Simulation summary

rVV10 run on hexagonal GeSb4Te7 finished: volume = 33 A^3/atom
GW (G₀W₀@PBE) run on Al4PAs3 (space group Cm), -2.25% biaxial strain in the (001) plane finished: calculated smallest valence-to-conduction band gap at the same k-point = 2.517 eV